Calculated properties

We ran r²SCAN ΔSCF on r²SCAN+rVV10 geometries on a surface Mo atom (bonded to 2 O and 10 Mo, and to N of the adsorbate; 1.0 Å below the adsorbate-free surface's top heavy atom) beside intact adsorbed SiMe2(NMe2)2 on Mo(110) with half a monolayer of O adsorbed at three-fold hollows in a (2×1) pattern (areal coverage of 0.89 per square nanometer) (remark: its lab check passed, but had no case like this) and found that its core-level Mo 3d5/2 binding energy (from the Fermi level, calibrated to one measured line) is 228.37 eV, its core-level Mo 3d5/2 binding-energy shift (relative to the substrate's own line) is 0.47 eV, its initial-state part of the Mo 3d5/2 shift (relative to the substrate's own line) is 0.54 eV and its final-state (screening) part of the Mo 3d5/2 shift (relative to the substrate's own line) is -0.07 eV.